1. Fe₃NiAu₄ (P2/m, #10): PET-OMat-S (machine-learned potential) (remark: doubtful: the cell and its end members may not have kept one structure) energy of mixing from Fe3Ni5 and Fe3Au5 in the P2/m structure 6.791 meV/atom